Computed values

Task: estimate the r²SCAN ΔSCF on r²SCAN+rVV10 geometries result for an O atom (bonded to H and C, and to Si of the surface) of intact adsorbed EtOH on bare Si(111), with adatoms and rest atoms (2×2) (adsorbed at a surface density of 0.65 × 10¹⁴ per cm²) (remark: the real surface's full reconstruction is left out).
Answer: binding energy E_b of the oxygen 1s level with respect to the vacuum level of the surface without adsorbates (calibrated to one measured line) 539.57 eV

Q: What does HSE06 ΔSCF on r²SCAN+rVV10 geometries give for an O atom (bonded to C) of intact adsorbed Co(CO)3(NO) on hydroxylated monoclinic HfO2(-111), with 2.3 terminal OH and 2.3 bridging OH per nm² (coverage 0.76 per nm²) (remark: its lab check passed, but had no case like this; a bond of the surface opens)?
A: The binding energy E_b of the oxygen 1s level with respect to the vacuum level of the surface without adsorbates (calibrated to one measured line) is 538.55 eV and the O 1s CLS relative to the substrate component is 3.35 eV.

Task: estimate the HSE06 ΔSCF on r²SCAN+rVV10 geometries result for a surface O atom (bonded to 3 Ti, and to Hf of the adsorbate; 1.2 Å below the adsorbate-free surface's top heavy atom) beside reacted Hf(NMe2)4 (split into C6H18HfN3 (on O and Ti) and C2H6N (on Ti)) on clean rutile TiO2(110) (adsorbed at a surface density of 0.87 × 10¹⁴ per cm²) (remark: its lab check passed, but had no case like this; other products may be lower).
Answer: binding energy E_b of the oxygen 1s level with respect to the vacuum level of the surface without adsorbates (calibrated to one measured line) 536.38 eV and O 1s CLS relative to the substrate component 0.23 eV

Q: What does HSE06 ΔSCF on r²SCAN+rVV10 geometries give for an O atom (bonded to C; one of 2 alike) of intact adsorbed tricarbonyl(1,3-cyclohexadiene)ruthenium on hydroxylated (-111) surface of monoclinic ZrO2 with 4.5 bridging OH groups per nm² (adsorbed at a surface density of 0.75 × 10¹⁴ per cm²) (remark: its lab check passed, but had no case like this)?
A: The binding energy E_b of the oxygen 1s level with respect to the vacuum level of the surface without adsorbates (calibrated to one measured line) is 538.88 eV and the O 1s CLS relative to the substrate component is 4.25 eV.

Q: What does HSE06 ΔSCF on r²SCAN+rVV10 geometries give for a surface O atom (bonded to Si; accepting an H bond from N, accepting an H bond from O; 0.4 Å below the adsorbate-free surface's top heavy atom) beside reacted SiMe3(NMe2) (turned into C5H16NSi (with H from the slab, with no bond to the surface)) on α-quartz SiO2(10-10) bearing 7.6 vicinal Si-OH per nm² (adsorbed at a surface density of 0.76 × 10¹⁴ per cm²) (remark: its lab check passed, but had no case like this; other products may be lower)?
A: The binding energy E_b of the oxygen 1s level with respect to the vacuum level of the surface without adsorbates (calibrated to one measured line) is 536.03 eV and the O 1s CLS relative to the substrate component is -2.06 eV.

Q: What does PBEsol ΔSCF on r²SCAN+rVV10 geometries give for an O atom (in C11H19O2; bonded to C, and to Cu of the surface; one of 2 alike) of reacted 2,2,6,6-tetramethyl-3,5-heptanedione (enol) (split into C11H19O2 (on Cu) and H (on O)) on clean (111) surface of Cu2O (adsorbed at a surface density of 0.81 × 10¹⁴ per cm²) (remark: its lab check passed, but had no case like this; another termination may be more stable; the surface is metastable, as it has a lower form; includes a rearrangement of the slab; other products may be lower; less sure, as electrons probably drifted into a level that the hole pulls down)?
A: The binding energy E_b of the oxygen 1s level with respect to the vacuum level of the surface without adsorbates (calibrated to one measured line) is 536.92 eV and the O 1s CLS relative to the substrate component is 0.91 eV.

Task: estimate the PBEsol ΔSCF on r²SCAN+rVV10 geometries result for a surface O atom (bonded to Ga, and to Ti of the adsorbate; 0.8 Å above the adsorbate-free surface's top heavy atom) beside the adsorbed product of the step TiCl4 → TiCl3* + Cl* on bare β-Ga2O3(010) (coverage 0.73 per nm²) (remark: its lab check passed, but had no case like this; the surface is metastable, as it has a lower form; the product may have lower forms).
Answer: binding energy E_b of the oxygen 1s level with respect to the vacuum level of the surface without adsorbates (calibrated to one measured line) 536.81 eV and O 1s CLS relative to the substrate component 0.39 eV

Q: What does PBEsol ΔSCF on r²SCAN+rVV10 geometries give for a surface O atom (bonded to 2 Al, and to Ni of the adsorbate; accepting an H bond from O; 0.1 Å below the adsorbate-free surface's top heavy atom) beside the adsorbed product of the step O-H* + NiCp2 → O-Ni(C5H5)* + CpH on hydroxylated (0001) surface of α-Al2O3 with a bridging OH density of 15.3 nm⁻² (adsorbed at a surface density of 0.73 × 10¹⁴ per cm²) (remark: its lab check passed, but had no case like this; the product may have lower forms)?
A: The binding energy E_b of the oxygen 1s level with respect to the vacuum level of the surface without adsorbates (calibrated to one measured line) is 533.06 eV and the O 1s CLS relative to the substrate component is -1.28 eV.

Q: What does r²SCAN ΔSCF on r²SCAN+rVV10 geometries give for a surface O atom (bonded to 3 Zn, and to Zn of the adsorbate; level with the adsorbate-free surface's top heavy atom) beside the adsorbed product of the step ZnEt2 → ZnEt* + Et* on clean wz-ZnO(10-10) surface (adsorbed at a surface density of 0.75 × 10¹⁴ per cm²) (remark: its lab check passed, but had no case like this; the product may have lower forms)?
A: The binding energy E_b of the oxygen 1s level with respect to the vacuum level of the surface without adsorbates (calibrated to one measured line) is 535.42 eV, the O 1s CLS relative to the substrate component is -0.04 eV, the initial-state contribution to the O 1s core-level shift relative to the substrate peak is -0.10 eV and the O 1s XPS shift due to final-state effects, measured from the substrate's own peak is 0.06 eV.

Task: estimate the r²SCAN ΔSCF on r²SCAN+rVV10 geometries result for an O atom (bonded to C, and to 2 Mo of the surface; one of 2 alike) of intact adsorbed dicobalt hexacarbonyl tert-butylacetylene on adsorbate-free Mo (110) facet (adsorbed at a surface density of 0.65 × 10¹⁴ per cm²) (remark: its lab check passed, but had no case like this; partly dissociated, with a bond stretched by over 18%).
Answer: O 1s binding energy (referenced to the Fermi level, calibrated to one measured line) 531.26 eV

Task: estimate the PBEsol ΔSCF on r²SCAN+rVV10 geometries result for a surface O atom (bonded to 2 La, and to Hf of the adsorbate; accepting an H bond from O; 0.1 Å above the adsorbate-free surface's top heavy atom) beside the adsorbed product of the step O-H* + O-Hf(C5H5)(NMe2)2* → (O)2Hf(C5H5)(NMe2)* + HNMe2 (earlier: HfCp(NMe2)3 binds at O-H and loses NMe2 as HNMe2) on hydroxylated hexagonal La2O3(0001) (10.0 OH/nm²) (adsorbed at a surface density of 0.83 × 10¹⁴ per cm²) (remark: its lab check passed, but had no case like this; one of several forms of this termination; the surface is metastable, as it has a lower form; the product may have lower forms; a little less sure, as it converged slowly).
Answer: binding energy E_b of the oxygen 1s level with respect to the vacuum level of the surface without adsorbates (calibrated to one measured line) 533.27 eV

Task: estimate the PBEsol ΔSCF on r²SCAN+rVV10 geometries result for an O atom (bonded to C, and to Al of the surface; O-C 1.21 Å, O-surface Al 1.87 Å; one of 2 alike) of intact adsorbed W(CO)6 on clean (10-10) surface of AlN (adsorbed at a surface density of 1.08 × 10¹⁴ per cm²) (remark: its lab check passed, but had no case like this; at best metastable, as a reacted form is lower; a bond of the surface opens).
Answer: binding energy E_b of the oxygen 1s level with respect to the vacuum level of the surface without adsorbates (calibrated to one measured line) 538.05 eV